We ran LAK on r²SCAN geometries on an O atom (bonded to 3 In and 1 Zn; 3.68 Å from the defect) at interstitial H (charge -1; as a hydroxyl; nearest metals In at 2.6 Å, In at 2.6 Å, Zn at 2.7 Å, In at 2.7 Å and Zn at 2.7 Å) in In-Zn-O in the amorphous phase (In:Zn at. ratio 1:1) (remark: such values missed their lab check; a learned potential made the glass; the structure isn't a minimum in HSE06; it may ionize in a larger cell; metals trap two of the electrons, and in HSE06 such forms are almost never as stable as charge +1; includes a lasting rearrangement of the glass) and found that its quadrupole coupling C_Q of ¹⁷O is 2.31 MHz.